Relaxed structures from a DFT study of these cases:
- H2 adsorbed on amorphous Si3N4 with 4.3 NH2 and 4.3 NH per nm², carrying the product of N-H* + Ru(dmpd)2 → N-Ru(dmpd)* + Hdmpd
- the reaction Ru(dmpd)* + H2 → RuH(dmpd)* + H* (with that H on an atom that held the fragment) on amorphous Si3N4 with 4.3 NH2 and 4.3 NH per nm², carrying the product of N-H* + Ru(dmpd)2 → N-Ru(dmpd)* + Hdmpd
- the reaction Ru(dmpd)* + H2 → RuH* + Hdmpd on amorphous Si3N4 with 4.3 NH2 and 4.3 NH per nm², carrying the product of N-H* + Ru(dmpd)2 → N-Ru(dmpd)* + Hdmpd

They can include metastable forms and reference structures, such as a clean host or a free molecule. Learned potentials proposed many of the starting structures, and made any amorphous part.

A slab (C7H38N46RuSi31), relaxed in r2SCAN+rVV10 with the first 39 atoms held:
123
Lattice="10.7284 0 0 0.5929 10.8538 0 0 0 27.5" pbc="T T F"
H 2.188 4.547 6
H 5.754 2.33 6.18
H 10.494 4.26 6.169
H 3.997 7.335 6.398
H 6.981 8.052 6.418
H 3.483 2.948 6.589
H 6.258 10.457 6.727
H 5.228 4.858 6.786
Si 1.007 4.578 6.898
H 1.956 8.568 7.009
H 10.335 1.802 7.178
N 3.734 6.919 7.282
Si 5.192 1.868 7.478
N 3.711 2.662 7.536
N 8.811 6.255 7.483
H 2.967 10.382 7.474
N 5.474 0.144 7.553
H 8.732 0.884 7.606
H 11.187 8.916 7.608
N 0.959 6.191 7.706
Si 7.428 7.49 7.714
N 8.138 0.096 7.828
Si 4.791 5.75 7.882
Si 2.231 7.385 7.867
N 10.335 8.554 8.019
N 1.193 3.546 8.276
Si 10.277 6.88 8.401
N 3.258 10.443 8.433
Si 10.619 2.415 8.501
N 6.178 6.616 8.522
Si 6.696 0.455 8.708
N 6.376 2.136 8.84
Si 2.89 3.427 8.774
Si 9.291 9.658 8.783
Si 8.696 4.95 8.914
N 7.897 8.588 8.904
N 9.094 3.269 8.985
N 3.942 4.813 9.137
N 2.371 7.853 9.543
Si 2.254 0.798 9.611
N 0.535 1.141 9.565
Si 3.465 9.266 9.646
Si 7.491 3.032 9.841
N 9.798 5.968 9.786
N 7.274 4.749 9.896
N 3.077 2.261 9.993
N 4.971 8.662 10.015
Si 6.623 8.934 10.003
Si 6.403 6.201 10.218
N 7.102 10.534 10.338
N 9.651 10.518 10.302
Si 3.91 5.079 10.82
N 3.392 10.569 10.815
Si 10.526 0.257 10.9
Si 2.002 7.077 11.117
N 4.99 6.269 11.221
N 6.908 7.651 11.151
N 2.297 5.344 11.275
Si 10.048 5.75 11.449
N 7.767 2.451 11.457
Si 8.435 10.303 11.488
Si 3.638 2.438 11.621
N 4.631 3.775 11.604
Si 4.803 7.939 11.638
N 0.957 9.667 11.617
N 10.523 4.108 11.816
N 0.41 7.046 11.757
N 4.711 1.243 12.238
N 3.089 8.022 12.152
N 10.446 1.346 12.271
Si 9.415 2.78 12.268
N 8.948 8.818 12.304
Si 4.301 10.711 12.294
Si 1.457 4.259 12.391
Si 10.622 8.553 12.407
Si 6.425 1.747 12.532
H 5.045 4.046 12.488
N 8.732 6.039 12.496
N 2.204 2.684 12.57
Si 7.863 7.492 12.579
N 5.243 9.298 12.749
H 6.208 9.628 12.7
N 7.288 0.301 12.86
Si 2.122 9.344 12.865
H 8.508 5.283 13.136
Si 1.23 1.408 13.225
N 2.881 10.832 13.327
H 8.038 10.75 13.77
N 6.213 2.78 13.875
N 8.967 3.25 13.876
N 1.607 4.983 13.94
N 0.822 8.793 13.877
H 1.398 5.967 14.023
N 6.937 7.441 14
H 6.828 3.552 14.079
H 5.325 2.829 14.346
H 8.453 2.562 14.414
H 9.806 3.469 14.404
H 0.888 8.141 14.643
H 1.287 4.467 14.747
H 7.467 6.921 14.696
N 0.73 1.913 14.8
Ru 5.528 8.472 14.939
H 4.411 1.068 15.035
H 10.728 1.35 15.219
H 1.482 2.013 15.469
H 3.51 5.93 15.681
H 6.987 10.653 15.724
H 2.862 0.709 15.792
C 3.937 0.685 15.94
H 2.324 7.215 15.917
C 6.409 9.851 16.192
C 4.995 10.146 16.239
C 3.216 6.749 16.339
H 2.991 9.419 16.294
C 4.03 9.135 16.441
H 5.845 6.237 16.504
C 4.331 7.74 16.503
C 5.691 7.305 16.662
H 4.212 1.348 16.767
H 6.938 9.419 17.036
H 2.948 6.318 17.31
H 6.31 7.705 17.46

A slab (C7H40N46RuSi31), relaxed in r2SCAN+rVV10 with the first 39 atoms held:
125
Lattice="10.7284 0 0 0.5929 10.8538 0 0 0 27.5" pbc="T T F"
H 2.188 4.547 6
H 5.754 2.33 6.18
H 10.494 4.26 6.169
H 3.997 7.335 6.398
H 6.981 8.052 6.418
H 3.483 2.948 6.589
H 6.258 10.457 6.727
H 5.228 4.858 6.786
Si 1.007 4.578 6.898
H 1.956 8.568 7.009
H 10.335 1.802 7.178
N 3.734 6.919 7.282
Si 5.192 1.868 7.478
N 3.711 2.662 7.536
N 8.811 6.255 7.483
H 2.967 10.382 7.474
N 5.474 0.144 7.553
H 8.732 0.884 7.606
H 11.187 8.916 7.608
N 0.959 6.191 7.706
Si 7.428 7.49 7.714
N 8.138 0.096 7.828
Si 4.791 5.75 7.882
Si 2.231 7.385 7.867
N 10.335 8.554 8.019
N 1.193 3.546 8.276
Si 10.277 6.88 8.401
N 3.258 10.443 8.433
Si 10.619 2.415 8.501
N 6.178 6.616 8.522
Si 6.696 0.455 8.708
N 6.376 2.136 8.84
Si 2.89 3.427 8.774
Si 9.291 9.658 8.783
Si 8.696 4.95 8.914
N 7.897 8.588 8.904
N 9.094 3.269 8.985
N 3.942 4.813 9.137
N 2.371 7.853 9.543
Si 2.259 0.8 9.611
N 0.54 1.143 9.561
Si 3.465 9.265 9.649
Si 7.493 3.031 9.845
N 9.794 5.973 9.781
N 7.278 4.751 9.903
N 3.075 2.265 10
N 4.975 8.666 10.013
Si 6.627 8.937 10.008
Si 6.404 6.203 10.223
N 7.105 10.537 10.339
N 9.654 10.53 10.295
Si 3.921 5.067 10.824
N 3.403 10.572 10.815
Si 10.532 0.264 10.896
Si 2.008 7.069 11.112
N 4.989 6.264 11.223
N 6.887 7.661 11.175
N 2.312 5.334 11.3
Si 10.04 5.759 11.438
N 7.779 2.449 11.461
Si 8.444 10.298 11.482
Si 3.647 2.437 11.627
N 4.649 3.766 11.598
Si 4.817 7.939 11.629
N 0.956 9.667 11.602
N 10.51 4.114 11.788
N 0.418 7.035 11.753
N 3.088 8.028 12.12
N 4.718 1.238 12.249
N 10.472 1.351 12.269
Si 9.432 2.769 12.267
N 8.961 8.811 12.278
Si 4.304 10.707 12.3
Si 1.425 4.244 12.375
Si 10.629 8.548 12.391
Si 6.442 1.738 12.538
H 5.111 4.001 12.471
N 8.749 6.057 12.504
N 2.217 2.705 12.59
Si 7.859 7.503 12.607
Si 2.123 9.343 12.842
N 5.217 9.278 12.784
H 6.191 9.58 12.813
N 7.309 0.294 12.858
H 8.423 5.283 13.071
Si 1.257 1.411 13.264
N 2.878 10.821 13.32
N 6.23 2.822 13.835
H 8.077 10.738 13.762
N 9.027 3.253 13.887
N 0.832 8.782 13.862
N 1.298 4.853 14.005
N 6.971 7.449 14.021
H 6.98 3.424 14.144
H 0.901 5.783 14.07
H 3.99 7.304 14.177
H 9.804 3.757 14.304
H 4.607 6.746 14.266
H 8.755 2.509 14.517
H 5.474 2.712 14.489
H 2.168 4.845 14.524
H 0.928 8.103 14.603
H 7.582 7.154 14.777
H 4.374 0.983 14.923
N 0.912 1.807 14.891
Ru 5.3 8.274 14.923
H 0.797 2.788 15.109
H 0.259 1.232 15.403
H 6.925 10.552 15.397
H 2.883 0.743 15.822
C 3.962 0.635 15.872
C 6.398 9.767 15.938
C 5.015 10.095 16.168
H 2.266 7.185 16.285
H 3.401 5.825 16.416
C 4.054 9.138 16.563
H 3.016 9.46 16.552
H 4.356 1.29 16.658
H 5.732 6.152 16.677
C 5.649 7.236 16.731
C 4.313 7.742 16.723
H 7.017 9.321 16.706
C 3.141 6.806 16.818
H 6.418 7.695 17.34
H 2.864 6.662 17.866

A slab (C7H40N46RuSi31), relaxed in r2SCAN+rVV10 with the first 39 atoms held:
125
Lattice="10.7284 0 0 0.5929 10.8538 0 0 0 27.5" pbc="T T F"
H 2.188 4.547 6
H 5.754 2.33 6.18
H 10.494 4.26 6.169
H 3.997 7.335 6.398
H 6.981 8.052 6.418
H 3.483 2.948 6.589
H 6.258 10.457 6.727
H 5.228 4.858 6.786
Si 1.007 4.578 6.898
H 1.956 8.568 7.009
H 10.335 1.802 7.178
N 3.734 6.919 7.282
Si 5.192 1.868 7.478
N 3.711 2.662 7.536
N 8.811 6.255 7.483
H 2.967 10.382 7.474
N 5.474 0.144 7.553
H 8.732 0.884 7.606
H 11.187 8.916 7.608
N 0.959 6.191 7.706
Si 7.428 7.49 7.714
N 8.138 0.096 7.828
Si 4.791 5.75 7.882
Si 2.231 7.385 7.867
N 10.335 8.554 8.019
N 1.193 3.546 8.276
Si 10.277 6.88 8.401
N 3.258 10.443 8.433
Si 10.619 2.415 8.501
N 6.178 6.616 8.522
Si 6.696 0.455 8.708
N 6.376 2.136 8.84
Si 2.89 3.427 8.774
Si 9.291 9.658 8.783
Si 8.696 4.95 8.914
N 7.897 8.588 8.904
N 9.094 3.269 8.985
N 3.942 4.813 9.137
N 2.371 7.853 9.543
Si 2.259 0.8 9.611
N 0.54 1.142 9.558
Si 3.465 9.264 9.647
Si 7.492 3.031 9.844
N 9.794 5.973 9.783
N 7.277 4.751 9.901
N 3.069 2.268 10.006
N 4.976 8.665 10.012
Si 6.628 8.937 10.008
Si 6.405 6.203 10.223
N 7.104 10.537 10.339
N 9.652 10.533 10.292
Si 3.918 5.068 10.822
N 3.405 10.571 10.812
Si 10.53 0.264 10.891
Si 2.009 7.067 11.11
N 4.989 6.263 11.224
N 6.887 7.661 11.177
N 2.309 5.332 11.29
Si 10.04 5.759 11.442
N 7.774 2.451 11.461
Si 8.443 10.301 11.48
Si 3.642 2.44 11.634
N 4.644 3.768 11.602
Si 4.817 7.939 11.627
N 0.959 9.669 11.596
N 10.514 4.118 11.805
N 0.419 7.037 11.75
N 3.089 8.028 12.12
N 4.716 1.241 12.25
N 10.468 1.351 12.263
Si 9.425 2.776 12.275
N 8.965 8.814 12.27
Si 4.306 10.708 12.295
Si 1.428 4.256 12.392
Si 10.632 8.551 12.386
Si 6.44 1.74 12.536
H 5.109 4.008 12.472
N 8.743 6.058 12.503
N 2.219 2.71 12.611
Si 7.863 7.509 12.606
Si 2.125 9.347 12.837
N 5.217 9.279 12.782
H 6.192 9.579 12.813
N 7.302 0.292 12.857
H 8.468 5.299 13.117
Si 1.24 1.411 13.25
N 2.88 10.827 13.313
N 6.227 2.815 13.84
H 8.091 10.75 13.762
N 9.007 3.243 13.892
N 0.833 8.788 13.86
N 1.339 4.903 14
N 6.993 7.494 14.033
H 6.959 3.442 14.143
H 0.92 5.823 14.056
H 4.008 7.307 14.172
H 4.622 6.75 14.269
H 9.85 3.578 14.352
H 8.665 2.48 14.465
H 5.455 2.72 14.478
H 2.221 4.927 14.496
H 0.931 8.104 14.595
N 0.74 1.827 14.832
H 7.629 7.273 14.794
H 4.294 0.995 14.948
Ru 5.307 8.287 14.926
H 0.305 1.116 15.401
H 1.321 2.44 15.381
H 6.872 10.605 15.39
H 2.802 0.666 15.821
C 3.884 0.618 15.887
C 6.372 9.805 15.935
C 4.981 10.091 16.174
H 2.313 7.11 16.283
H 3.483 5.782 16.422
C 4.047 9.111 16.577
H 3.001 9.405 16.574
H 4.234 1.278 16.689
H 5.807 6.174 16.663
C 5.692 7.253 16.727
C 4.343 7.722 16.73
H 7.009 9.379 16.701
C 3.195 6.756 16.822
H 6.452 7.731 17.334
H 2.916 6.606 17.869

A slab (C7H38N46RuSi31), relaxed in r2SCAN+rVV10 with the first 39 atoms held:
123
Lattice="10.7284 0 0 0.5929 10.8538 0 0 0 27.5" pbc="T T F"
H 2.188 4.547 6
H 5.754 2.33 6.18
H 10.494 4.26 6.169
H 3.997 7.335 6.398
H 6.981 8.052 6.418
H 3.483 2.948 6.589
H 6.258 10.457 6.727
H 5.228 4.858 6.786
Si 1.007 4.578 6.898
H 1.956 8.568 7.009
H 10.335 1.802 7.178
N 3.734 6.919 7.282
Si 5.192 1.868 7.478
N 3.711 2.662 7.536
N 8.811 6.255 7.483
H 2.967 10.382 7.474
N 5.474 0.144 7.553
H 8.732 0.884 7.606
H 11.187 8.916 7.608
N 0.959 6.191 7.706
Si 7.428 7.49 7.714
N 8.138 0.096 7.828
Si 4.791 5.75 7.882
Si 2.231 7.385 7.867
N 10.335 8.554 8.019
N 1.193 3.546 8.276
Si 10.277 6.88 8.401
N 3.258 10.443 8.433
Si 10.619 2.415 8.501
N 6.178 6.616 8.522
Si 6.696 0.455 8.708
N 6.376 2.136 8.84
Si 2.89 3.427 8.774
Si 9.291 9.658 8.783
Si 8.696 4.95 8.914
N 7.897 8.588 8.904
N 9.094 3.269 8.985
N 3.942 4.813 9.137
N 2.371 7.853 9.543
Si 2.255 0.799 9.611
N 0.535 1.141 9.565
Si 3.465 9.266 9.646
Si 7.49 3.032 9.841
N 9.798 5.968 9.787
N 7.274 4.749 9.896
N 3.078 2.261 9.993
N 4.971 8.662 10.016
Si 6.623 8.934 10.002
Si 6.403 6.201 10.218
N 7.102 10.534 10.338
N 9.651 10.518 10.301
Si 3.91 5.079 10.82
N 3.392 10.57 10.816
Si 10.526 0.258 10.899
Si 2.001 7.078 11.117
N 4.989 6.269 11.221
N 6.908 7.651 11.15
N 2.297 5.345 11.275
Si 10.048 5.75 11.449
N 7.767 2.45 11.458
Si 8.436 10.304 11.487
Si 3.639 2.438 11.621
N 4.632 3.776 11.604
Si 4.803 7.939 11.639
N 0.957 9.667 11.617
N 10.523 4.108 11.818
N 0.41 7.046 11.757
N 4.711 1.243 12.238
N 3.089 8.022 12.153
N 10.447 1.346 12.271
Si 9.415 2.779 12.268
N 8.948 8.819 12.303
Si 4.3 10.711 12.294
Si 1.458 4.26 12.392
Si 10.622 8.553 12.408
Si 6.425 1.747 12.533
H 5.045 4.046 12.488
N 8.732 6.04 12.496
N 2.205 2.685 12.569
Si 7.864 7.493 12.578
N 5.243 9.299 12.749
H 6.208 9.629 12.695
N 7.292 0.303 12.86
Si 2.122 9.345 12.865
H 8.506 5.283 13.134
Si 1.23 1.41 13.224
N 2.88 10.832 13.327
H 8.029 10.742 13.769
N 6.21 2.777 13.877
N 8.965 3.249 13.877
N 1.611 4.986 13.94
N 0.822 8.793 13.877
H 1.409 5.973 14.016
N 6.937 7.443 13.998
H 6.826 3.546 14.089
H 5.322 2.822 14.349
H 8.455 2.556 14.413
H 9.804 3.468 14.404
H 0.888 8.143 14.645
H 1.281 4.478 14.747
H 7.464 6.918 14.692
N 0.729 1.92 14.797
Ru 5.541 8.486 14.941
H 4.329 1.083 15.035
H 10.731 1.356 15.221
H 1.482 2.028 15.463
H 3.593 5.896 15.722
H 6.953 10.709 15.696
H 2.811 0.691 15.837
H 2.384 7.167 15.897
C 3.89 0.689 15.953
C 6.401 9.895 16.174
C 4.982 10.159 16.24
H 2.994 9.393 16.312
C 3.273 6.728 16.351
C 4.04 9.129 16.45
H 5.915 6.271 16.525
C 4.369 7.74 16.513
C 5.737 7.336 16.674
H 4.175 1.357 16.773
H 6.951 9.479 17.013
H 2.991 6.318 17.328
H 6.35 7.76 17.464

A slab (C7H38N46RuSi31), relaxed in r2SCAN+rVV10 with the first 39 atoms held:
123
Lattice="10.7284 0 0 0.5929 10.8538 0 0 0 27.5" pbc="T T F"
H 2.188 4.547 6
H 5.754 2.33 6.18
H 10.494 4.26 6.169
H 3.997 7.335 6.398
H 6.981 8.052 6.418
H 3.483 2.948 6.589
H 6.258 10.457 6.727
H 5.228 4.858 6.786
Si 1.007 4.578 6.898
H 1.956 8.568 7.009
H 10.335 1.802 7.178
N 3.734 6.919 7.282
Si 5.192 1.868 7.478
N 3.711 2.662 7.536
N 8.811 6.255 7.483
H 2.967 10.382 7.474
N 5.474 0.144 7.553
H 8.732 0.884 7.606
H 11.187 8.916 7.608
N 0.959 6.191 7.706
Si 7.428 7.49 7.714
N 8.138 0.096 7.828
Si 4.791 5.75 7.882
Si 2.231 7.385 7.867
N 10.335 8.554 8.019
N 1.193 3.546 8.276
Si 10.277 6.88 8.401
N 3.258 10.443 8.433
Si 10.619 2.415 8.501
N 6.178 6.616 8.522
Si 6.696 0.455 8.708
N 6.376 2.136 8.84
Si 2.89 3.427 8.774
Si 9.291 9.658 8.783
Si 8.696 4.95 8.914
N 7.897 8.588 8.904
N 9.094 3.269 8.985
N 3.942 4.813 9.137
N 2.371 7.853 9.543
Si 2.257 0.8 9.611
N 0.538 1.139 9.558
Si 3.466 9.266 9.646
Si 7.493 3.03 9.844
N 9.792 5.976 9.782
N 7.278 4.749 9.903
N 3.073 2.265 10
N 4.972 8.662 10.012
Si 6.624 8.935 10.002
Si 6.402 6.201 10.218
N 7.105 10.535 10.338
N 9.656 10.523 10.299
Si 3.917 5.072 10.825
N 3.398 10.571 10.814
Si 10.536 0.257 10.897
Si 2.006 7.072 11.123
N 4.989 6.269 11.219
N 6.904 7.652 11.153
N 2.307 5.336 11.301
Si 10.038 5.756 11.438
N 7.778 2.442 11.458
Si 8.441 10.306 11.483
Si 3.643 2.442 11.628
N 4.644 3.771 11.6
Si 4.807 7.939 11.635
N 0.961 9.659 11.604
N 10.505 4.111 11.78
N 0.411 7.037 11.762
N 4.715 1.245 12.246
N 3.094 8.018 12.154
N 10.473 1.346 12.266
Si 9.432 2.763 12.263
N 8.952 8.817 12.291
Si 4.304 10.713 12.296
Si 1.418 4.242 12.375
Si 10.625 8.553 12.4
Si 6.436 1.744 12.538
H 5.099 4.006 12.477
N 8.738 6.048 12.505
N 2.212 2.704 12.589
Si 7.864 7.5 12.579
N 5.251 9.302 12.74
H 6.214 9.634 12.674
N 7.302 0.298 12.863
Si 2.123 9.343 12.857
H 8.433 5.27 13.078
Si 1.256 1.408 13.267
N 2.883 10.82 13.323
N 6.23 2.839 13.826
H 8.024 10.722 13.767
N 9.031 3.25 13.883
N 0.82 8.801 13.87
N 1.271 4.839 14.004
N 6.947 7.456 14.003
H 6.997 3.417 14.138
H 0.868 5.766 14.073
H 9.818 3.742 14.297
H 8.761 2.503 14.512
H 5.495 2.713 14.502
H 2.135 4.835 14.533
H 0.882 8.157 14.643
H 7.465 6.922 14.696
N 0.895 1.8 14.888
Ru 5.556 8.521 14.929
H 4.38 1.089 14.957
H 0.794 2.776 15.126
H 0.265 1.212 15.412
H 2.503 7.159 15.499
H 6.985 10.712 15.735
H 2.874 0.86 15.823
H 3.666 5.866 15.831
C 3.951 0.754 15.905
C 3.239 6.794 16.218
H 2.985 9.474 16.193
C 6.4 9.911 16.195
C 4.985 10.209 16.213
C 4.018 9.193 16.379
H 5.862 6.31 16.539
C 4.331 7.798 16.452
H 4.32 1.424 16.689
C 5.686 7.376 16.678
H 6.916 9.487 17.052
H 2.723 6.553 17.154
H 6.268 7.797 17.493

A slab (C7H40N46RuSi31), relaxed in r2SCAN+rVV10 with the first 39 atoms held:
125
Lattice="10.7284 0 0 0.5929 10.8538 0 0 0 27.5" pbc="T T F"
H 2.188 4.547 6
H 5.754 2.33 6.18
H 10.494 4.26 6.169
H 3.997 7.335 6.398
H 6.981 8.052 6.418
H 3.483 2.948 6.589
H 6.258 10.457 6.727
H 5.228 4.858 6.786
Si 1.007 4.578 6.898
H 1.956 8.568 7.009
H 10.335 1.802 7.178
N 3.734 6.919 7.282
Si 5.192 1.868 7.478
N 3.711 2.662 7.536
N 8.811 6.255 7.483
H 2.967 10.382 7.474
N 5.474 0.144 7.553
H 8.732 0.884 7.606
H 11.187 8.916 7.608
N 0.959 6.191 7.706
Si 7.428 7.49 7.714
N 8.138 0.096 7.828
Si 4.791 5.75 7.882
Si 2.231 7.385 7.867
N 10.335 8.554 8.019
N 1.193 3.546 8.276
Si 10.277 6.88 8.401
N 3.258 10.443 8.433
Si 10.619 2.415 8.501
N 6.178 6.616 8.522
Si 6.696 0.455 8.708
N 6.376 2.136 8.84
Si 2.89 3.427 8.774
Si 9.291 9.658 8.783
Si 8.696 4.95 8.914
N 7.897 8.588 8.904
N 9.094 3.269 8.985
N 3.942 4.813 9.137
N 2.371 7.853 9.543
Si 2.263 0.798 9.606
N 0.544 1.147 9.558
Si 3.504 9.255 9.67
Si 7.492 3.036 9.837
N 9.797 5.976 9.774
N 7.277 4.751 9.896
N 3.072 2.269 9.998
Si 6.615 8.914 10.035
N 4.981 8.635 10.122
Si 6.395 6.203 10.216
N 7.109 10.528 10.342
N 9.661 10.54 10.293
Si 3.922 5.085 10.819
N 3.409 10.585 10.813
Si 10.54 0.275 10.892
Si 2.014 7.089 11.116
N 4.995 6.274 11.203
N 6.984 7.608 11.159
N 2.315 5.352 11.313
Si 10.077 5.739 11.409
N 7.78 2.457 11.456
Si 8.446 10.335 11.472
Si 3.646 2.457 11.618
N 4.647 3.783 11.595
N 0.97 9.685 11.599
N 10.527 4.097 11.737
N 0.413 7.048 11.751
Si 4.785 7.883 11.869
N 4.722 1.274 12.238
Si 9.436 2.776 12.245
N 3.048 8.051 12.155
N 10.472 1.359 12.268
N 8.992 8.858 12.3
Si 4.311 10.743 12.287
Si 1.425 4.239 12.36
Si 10.658 8.573 12.387
Si 6.433 1.764 12.53
H 5.083 4.029 12.478
N 8.772 6.004 12.478
Si 8 7.494 12.492
N 2.22 2.713 12.586
H 6.237 9.733 12.666
N 5.283 9.384 12.757
N 7.283 0.304 12.856
Si 2.125 9.371 12.858
H 8.57 5.266 13.145
Si 1.262 1.423 13.266
N 2.886 10.844 13.316
H 4.912 7.113 13.542
N 6.245 2.84 13.839
H 8.115 10.82 13.775
N 9.056 3.292 13.868
N 0.814 8.832 13.874
N 1.203 4.808 13.989
H 0.811 5.74 14.052
N 7.325 7.571 14.114
H 7.006 3.422 14.154
H 9.879 3.74 14.265
H 8.774 2.553 14.501
H 5.493 2.726 14.499
H 2.044 4.79 14.549
H 7.241 6.641 14.511
H 0.904 8.163 14.623
H 7.963 8.081 14.718
Ru 5.409 8.292 14.724
N 0.921 1.796 14.897
H 4.557 0.885 15.031
H 0.761 2.759 15.15
H 2.344 6.951 15.224
H 0.363 1.158 15.443
H 2.932 0.631 15.658
H 3.375 5.611 15.743
C 3.985 0.488 15.874
H 6.978 10.443 15.899
C 2.996 6.595 16.02
H 2.9 9.28 16.05
C 4.956 9.91 16.129
C 4.152 7.523 16.236
C 3.919 8.929 16.199
C 6.344 9.603 16.19
H 5.549 5.92 16.259
C 5.472 6.996 16.416
H 4.254 1.077 16.757
H 2.411 6.48 16.939
H 6.784 8.998 16.97
H 6.103 7.343 17.228

A slab (C7H40N46RuSi31), relaxed in r2SCAN+rVV10 with the first 39 atoms held:
125
Lattice="10.7284 0 0 0.5929 10.8538 0 0 0 27.5" pbc="T T F"
H 2.188 4.547 6
H 5.754 2.33 6.18
H 10.494 4.26 6.169
H 3.997 7.335 6.398
H 6.981 8.052 6.418
H 3.483 2.948 6.589
H 6.258 10.457 6.727
H 5.228 4.858 6.786
Si 1.007 4.578 6.898
H 1.956 8.568 7.009
H 10.335 1.802 7.178
N 3.734 6.919 7.282
Si 5.192 1.868 7.478
N 3.711 2.662 7.536
N 8.811 6.255 7.483
H 2.967 10.382 7.474
N 5.474 0.144 7.553
H 8.732 0.884 7.606
H 11.187 8.916 7.608
N 0.959 6.191 7.706
Si 7.428 7.49 7.714
N 8.138 0.096 7.828
Si 4.791 5.75 7.882
Si 2.231 7.385 7.867
N 10.335 8.554 8.019
N 1.193 3.546 8.276
Si 10.277 6.88 8.401
N 3.258 10.443 8.433
Si 10.619 2.415 8.501
N 6.178 6.616 8.522
Si 6.696 0.455 8.708
N 6.376 2.136 8.84
Si 2.89 3.427 8.774
Si 9.291 9.658 8.783
Si 8.696 4.95 8.914
N 7.897 8.588 8.904
N 9.094 3.269 8.985
N 3.942 4.813 9.137
N 2.371 7.853 9.543
Si 2.257 0.8 9.611
N 0.537 1.14 9.56
Si 3.466 9.266 9.646
Si 7.493 3.03 9.844
N 9.792 5.976 9.783
N 7.278 4.75 9.902
N 3.072 2.265 9.999
N 4.973 8.661 10.012
Si 6.624 8.935 10.002
Si 6.403 6.202 10.218
N 7.104 10.535 10.337
N 9.655 10.521 10.3
Si 3.918 5.072 10.825
N 3.397 10.571 10.814
Si 10.534 0.257 10.897
Si 2.008 7.071 11.122
N 4.99 6.269 11.219
N 6.905 7.653 11.154
N 2.308 5.335 11.3
Si 10.037 5.756 11.439
N 7.777 2.444 11.459
Si 8.44 10.303 11.484
Si 3.643 2.443 11.627
N 4.645 3.771 11.6
Si 4.809 7.94 11.636
N 0.961 9.659 11.604
N 10.505 4.111 11.784
N 0.412 7.035 11.76
N 4.714 1.246 12.244
N 3.094 8.018 12.154
N 10.47 1.344 12.268
Si 9.43 2.764 12.265
N 8.955 8.816 12.294
Si 4.303 10.714 12.296
Si 1.419 4.242 12.376
Si 10.627 8.55 12.398
Si 6.433 1.742 12.537
H 5.098 4.006 12.478
N 8.738 6.049 12.507
N 2.212 2.704 12.588
Si 7.864 7.501 12.582
N 5.25 9.303 12.74
H 6.213 9.638 12.68
N 7.289 0.29 12.859
Si 2.125 9.343 12.855
H 8.433 5.27 13.081
Si 1.255 1.411 13.267
N 2.881 10.822 13.323
N 6.23 2.832 13.829
H 8.061 10.75 13.771
N 9.028 3.247 13.887
N 0.822 8.796 13.869
N 1.278 4.844 14.003
N 6.943 7.458 14.003
H 6.997 3.411 14.141
H 0.865 5.767 14.072
H 9.817 3.731 14.303
H 8.758 2.496 14.511
H 5.499 2.699 14.509
H 2.146 4.853 14.525
H 0.892 8.143 14.635
H 7.461 6.926 14.699
N 0.891 1.817 14.883
Ru 5.552 8.525 14.928
H 4.335 1.1 14.962
H 0.83 2.798 15.113
H 9.92 10.312 15.303
H 0.229 1.261 15.403
H 2.508 7.141 15.528
H 6.953 10.74 15.707
H 2.839 0.852 15.838
H 3.691 5.861 15.839
H 9.47 10.625 15.811
C 3.918 0.757 15.911
C 3.257 6.782 16.235
H 2.975 9.461 16.205
C 6.386 9.933 16.179
C 4.968 10.215 16.211
C 4.013 9.189 16.383
C 4.341 7.798 16.459
H 5.887 6.327 16.552
H 4.285 1.427 16.696
C 5.7 7.393 16.683
H 6.918 9.52 17.031
H 2.757 6.531 17.176
H 6.28 7.827 17.492
